crystal, space group, functional, remark, energy relative to the composition-weighted average of YSc4N5 and YAl4N5 in their Immm forms [meV atom⁻¹]
Al2Sc2YN5, #71, DFT (PBEsol), doubtful: the cell and its end members may not have kept one structure, 106.2
AlSc3YN5, #44, SevenNet-l3i5+D3(BJ) (machine-learned potential), doubtful: the cell and its end members may not have kept one structure, 44.08
Al3ScYN5, #44, DFT (PBEsol), doubtful: the cell and its end members may not have kept one structure, 71.58